First-principles data

dissociative electron capture by gaseous SbHCl2 to give SbCl2 + H⁻ / CCSD(T)//ωB97X-D3(BJ) (remark: not checked against measurements) / thermodynamic energy threshold E_thr at 0 K: 1.89 eV
splitting of chemisorbed or physisorbed Al(C2H5)2I into Al(C2H5)I* + C2H5* on aluminum-terminated θ-CuAl2(001) / optB88-vdW//rev-vdW-DF2 (remark: the same calculation in rev-vdW-DF2 missed its lab check) / ETS − EIS, with the adsorbed reactant as initial state: 0.35 eV / transition-state energy referenced to the vapor-phase reactant: -1.29 eV
H-covered Si(100)-p(2×1) with all dimers doubly occupied (one H per dimer Si), C atom (in C7H7O; bonded to 2 H, O and C) of reacted benzaldehyde (turned into C7H7O (with H from the slab, on Si)), surface coverage 0.85 nm⁻² / HSE06 ΔSCF on r2SCAN+rVV10 geometries (remark: its lab check passed, but had no case like this; other products may be lower) / C 1s core-level binding energy (CLBE, from the surface's pre-adsorption vacuum level, aligned to one measured peak): 291.03 eV
gas-phase reaction WO2(OiPr)2 → WO2H(OiPr) + Me2CO / CCSD(T)//PBE0-D3(BJ) (remark: not checked against measurements) / HTS − H_reactants at 298 K, single step: 179.0 kJ mol⁻¹
gaseous Pd(CO)4, name: tetracarbonylpalladium / ωB97M-V//ωB97X-D3(BJ) / Pd 4d AO contribution to the ionized MO (vertical ionization): 62 % / C 2s AO contribution to the ionized MO (vertical ionization): 15 % / C 2p AO contribution to the ionized MO (vertical ionization): 13 % / O 2p AO contribution to the ionized MO (vertical ionization): 7 % / RMS radius of the orbital vacated by vertical ionization: 1.5 angstrom
the gas-phase abstraction NbF5 + CH3 → NbF4 + CH3F / transition-state theory with Eckart tunneling on ωB97M-V//ωB97X-D3(BJ) (remark: not checked against measurements) / log10 P_rxn (per collision, T = 100 °C, high-pressure limit): -17.7 / log10 P_rxn (per collision, T = 200 °C, high-pressure limit): -14.7 / log10 P_rxn (per collision, T = 300 °C, high-pressure limit): -12.8 / log10 P_rxn (per collision, T = 400 °C, high-pressure limit): -11.4
the gas-phase reaction CoCp2 + HF → CoCpF + CpH / r2SCAN-D4//PBE0-D3(BJ) (remark: not checked against measurements; a ground state's spin is unsure) / heat of reaction at 298 K (ΔH, negative if exothermic): 93.0 kJ mol⁻¹
α-cristobalite SiO2(101) with 4.9 single silanols per nm², band of the symmetric C-H stretch of CH2 bonded to C and N (the higher in wavenumber of 2 such; one mode per cell) at the reacting site after the step O-H* + Hf(NEtMe)4 → O-Hf(NEtMe)3* + HNEtMe, 1.6 nm² cell / r2SCAN+rVV10 (remark: the product may have lower forms) / mean length of the bonds involved in the stretch: 1.100 angstrom / interatomic force constant along the bond axis, from the Cartesian Hessian: 27.8 eV/Å²
H interstitial at the interface of coherently strained Si0.75Ge0.25 on Si(001), 1.3 Å into the Si0.75Ge0.25 from interface 1, bonded to 2 Si at charge +1, bonded to 1 Si at charge -1, Fermi level at the VBM of Si0.75Ge0.25, against H2 molecules / HISS (remark: one site in one model; its depth differs with its charge; not checked against measurements) / formation energy (q = +1): 0.96 eV
first transition state in the aqueous cleavage of the In-P bond of In(OH)2(H2O)-PH2 (a cluster model of InP) by acid hydrolysis with H3O⁺, 3 further explicit waters, etchant at 1 mol/L, hydrolysis; at this point: H transfer / B3LYP-D4/C-PCM / r(In–P_leaving): 2.518 angstrom / magnitude of the imaginary frequency ν‡: 1028 1/cm
gas-phase dissociative ionization e⁻ + P2 → P⁺ + P + 2 e⁻, parent molecule: diphosphorus / CCSD(T)//ωB97X-D3(BJ) (remark: not checked against measurements) / thermodynamic energy threshold E_thr at 0 K: 15.32 eV
dissociation of adsorbed CH2CCHCCH2 into CH2CCHCCH* and H* on Al-terminated RuAl(100) / harmonic transition-state theory on rev-vdW-DF2 (remark: this method missed its lab check on barriers) / log10(kf/s⁻¹) at 200 °C: 3.6 / log10(kf/s⁻¹) at 300 °C: 5.1 / log10(kf/s⁻¹) at 400 °C: 6.1 / 300 °C reverse rate constant per site at unit coverages, log10(k/s⁻¹): 6.5